Formula & Space group & Case & Theory & Remark & Result \\
\hline
PNF2 & Cmc21 & self-trapped electron & r2SCAN+rVV10 & - & self-trapping energy 1.86 eV; level position below the CBM 5.35 eV; strain energy of the distorted lattice 3.49 eV; migration barrier 1.39 eV \\
tetragonal Ba$_{2}$HfTiO$_{6}$ & #99 & self-trapped hole polaron & r2SCAN & - & self-trapping energy 0.26 eV; trap level above the valence band edge 1.40 eV; strain energy of the distorted lattice 1.14 eV; migration barrier 0.26 eV \\
rhombohedral BiSc(BO$_{3}$)$_{2}$ & #148 & self-trapped hole polaron & r2SCAN & - & self-trapping energy 0.49 eV; trap level above the valence band edge 1.33 eV; strain energy of the distorted lattice 0.84 eV \\
orthorhombic Zn$_{2}$VN$_{3}$ & #36 & excess electron self-trapped as a small polaron & r2SCAN & no self-trapped carrier was found & self-trapping energy 0.00 eV \\
monoclinic Rb$_{2}$SrThS$_{4}$ & #10 & self-trapped hole polaron & r2SCAN+rVV10 & - & self-trapping energy 0.19 eV; trap level above the valence band edge 0.79 eV; strain energy of the distorted lattice 0.60 eV \\
cubic ordered Mg$_{0.25}$Hg$_{0.75}$Te & #215 & excess electron self-trapped as a small polaron & r2SCAN+rVV10 & no self-trapped carrier was found & self-trapping energy 0.00 eV \\
orthorhombic silver thioarsenate & #31 & self-trapped hole polaron & r2SCAN & no self-trapped carrier was found & self-trapping energy 0.00 eV \\
marcasite iron ditelluride & - & self-trapped hole polaron & r2SCAN & no self-trapped carrier was found & self-trapping energy 0.00 eV \\